compound	symmetry	functional	formation enthalpy [eV per atom]	experiment
cubic ZrO2	Fm-3m	MACE-MPA-0 (machine-learned potential)	-3.45	ZrO2 (phase not stated): formation enthalpy = -1100 kJ/mol (293 K)